{"formula": "beta-manganese monoboride", "xc": "r2SCAN meta-GGA", "E_form [eV/atom]": -0.47, "expt.": "formation enthalpy -75.3 kJ/mol (298 K)"}
{"formula": "TiGeTe4", "sg": "Cmc21", "case": "temperature: 300", "xc": "HSE06+D3", "lattice contribution to the thermal conductivity at room temperature, maximum over all directions (Boltzmann transport, HSE06) [W/m-K]": 7.41, "mean lattice contribution to the thermal conductivity at room temperature with all elements monoisotopic (Boltzmann equation, HSE06) [W/m-K]": 4.23, "HSE06-BTE ratio of four-phonon to total scattering for heat-conducting modes at room temperature [%]": 6.0, "phonon mean free path at which the normalized cumulative κL reaches 0.5 (BTE with HSE06, T = 300 K) [nm]": 37.5, "κ_lat (a axis, 300 K, HSE06 BTE) [W/m-K]": 7.41, "HSE06-BTE κl ∥ b at room temperature [W/m-K]": 1.65}
{"formula": "magnesium aluminum telluride (Mg2Al2Te5)", "sg": "P-3m1", "xc": "HSE06 hybrid DFT", "computed energy gap [eV]": 1.44}
{"formula": "α-PbO2-type titanium(IV) oxide", "xc": "full matrix elements in PBEsol, on HSE06's bands", "remark": "not converged", "μh from full matrix elements [cm2/V·s]": 46}
{"formula": "beryllium diboride", "sg": "Cmcm", "case": "(010) slab", "xc": "r2SCAN meta-GGA", "surface energy γ [J m-2]": 1.29}
{"formula": "uranium hafnium nitride (UHf3N4)", "sg": "R-3m", "xc": "r2SCAN meta-GGA", "remark": "the magnetic order is undecided", "site magnetic moment (max.) [μB]": 1.59, "spontaneous magnetization [T]": 0.24, "absolute DOS spin polarization at EF [%]": 19, "ferromagnetic stabilization energy relative to the lowest competing magnetic order [meV per magnetic atom]": 0.0}
{"formula": "ScTi3N4", "sg": "I4/mmm", "xc": "r2SCAN meta-GGA", "bulk modulus [GPa]": 273}
{"formula": "tolovkite (IrSbS)", "xc": "a model fitted to full electron-phonon transport (PBEsol, on bands fitted to HSE06's, with spin-orbit coupling)", "optimal orientation-averaged p-type S²σ from a model fitted to full e-ph matrix elements [μW/(cm K²)]": 41}
{"formula": "Er4O4S3", "sg": "Amm2", "xc": "HSE06 hybrid DFT", "remark": "4f levels left out", "computed energy gap [eV]": 3.01}
{"formula": "ThOs2SiC", "sg": "Cmcm", "xc": "the Boltzmann equation for a metal (on r2SCAN's electron-phonon coupling, with PBEsol's spin-orbit correction)", "electron MFP at room temperature (r²SCAN, incl. SOC correction if any) [nm]": 5.0, "electron-phonon resistivity ρe-ph at room temperature [μΩ·cm]": 57.00, "ρ(300 K) for 8 nm × 8 nm wire (r2SCAN, SOC-corrected where applicable) [μΩ·cm]": 43.0, "r2SCAN Drude scattering time τ of electrons at room temperature, including any SOC correction [fs]": 13.0, "ρ_max/ρ_min over directions (r2SCAN, SOC-corrected where applicable)": 4.72, "ρph(300 K) along the best-conducting direction (r2SCAN, SOC-corrected where applicable) [μΩ·cm]": 30.50}
{"formula": "holmium tungsten carbide (Ho2W2C3)", "sg": "C2/m", "xc": "r2SCAN meta-GGA", "remark": "4f moments left out", "total magnetic moment per atom [μB per atom]": 0.00}
{"formula": "Sr2Rh12Si7", "sg": "P-6", "case": "compare: mixture", "xc": "DFT-LDA", "LDA equilibrium volume [Å3/atom]": 14.50, "LDA formation energy [eV/atom]": -0.878}
{"formula": "nickel palladium silicide (Ni7PdSi8)", "sg": "P-1", "case": "(20-1) slab, spin-paired calculation", "xc": "r2SCAN meta-GGA", "work function φ [eV]": 4.71}
{"formula": "lanthanum tin iodide (La4Sn2I3)", "sg": "P-3m1", "xc": "vdW-DF-cx", "E_form [eV/atom]": -1.12}
{"formula": "intermetallic V7Pd", "sg": "Im-3m", "xc": "r2SCAN meta-GGA", "crystal density [g/cc]": 7.21, "formation energy ΔEcp relative to the most competing phases [meV/atom]": 36, "E_coh [eV/atom]": 4.66, "density of states at the Fermi level [per eV per atom]": 0.89}
{"formula": "K3SbSe4", "sg": "R3c", "case": "temperature: 30", "xc": "Boltzmann equation in r2SCAN+rVV10", "average κL at 30 K (BTE, r2SCAN) [W/m-K]": 3.12, "minimum over directions of the lattice thermal conductivity κl at 30 K from r2SCAN Boltzmann transport [W/m-K]": 2.88, "ratio of κL in the most conductive direction to that in the least conductive at 30 K (Boltzmann transport, r²SCAN)": 1.25, "mean relative spectral width of the phonon modes at 30 K from Boltzmann transport theory at the r²SCAN level [%]": 0.50, "relative coherence contribution to the lattice thermal conductivity at 30 K (BTE, r2SCAN) [%]": 1.51}